DFT results

a free-standing (001) film of 6 cation layers cut from polar orthorhombic (Pca21) ZrO2, polar axis c, 1×2 cell, with 2 × (OH⁻ added on the positive face and H⁺ added on the negative face), doped with 2 Nd for Zr and 1 O vacancy per 53 Å² cell, dopants in the outermost cation layer at the polarization's positive face | LDA on r2SCAN+rVV10 geometries (remark: the same calculation in r2SCAN+rVV10 missed its lab check; includes a lasting rearrangement of the host; includes a rearrangement of a face with the dopants in the middle) | segregation energy relative to the film midplane, with E_seg < 0 meaning segregation is favourable -0.444 eV per Nd